Sr3VPO8 (R3m) by SevenNet-0 (machine-learned potential) -> compression modulus 77 GPa
Ga1 O1 Y3 (#221) by MACE-MPA-0 (machine-learned potential) -> compression modulus 80 GPa
Co2 Ir2 Rh1 (#63) by DFT (PBEsol) -> compression modulus 304 GPa
Cu1 S1 Se2 Sn1 Y1 (#9) by DFT (r2SCAN) -> compression modulus 38 GPa
Pt2 Rh1 Zn1 (#25) by SevenNet-0 (machine-learned potential) -> compression modulus 197 GPa
Au1 Hf1 Mg1 Zn1 (#216) by hybrid DFT (HSE06) -> compression modulus 109 GPa
Ba1 Ge6 Pt2 Sr1 (#38) by hybrid DFT (HSE06) -> compression modulus 87 GPa
dhcp Pd (#194) by DFT-LDA -> compression modulus 226 GPa; vs lab value: Pd (fcc, Fm-3m): bulk modulus 190.9 GPa
Ca2Cu2Ge2C (C2/m) by PET-OMat-S (machine-learned potential) -> compression modulus 66 GPa
Nb1 P2 Zr1 (#160) by DFT (PBEsol) -> compression modulus 167 GPa
Co2 Ni1 Ti1 (#123) by MACE-MPA-0 (machine-learned potential) -> compression modulus 215 GPa
TiMo2AlC2 (P63/mmc) by DFT (PBEsol) -> compression modulus 234 GPa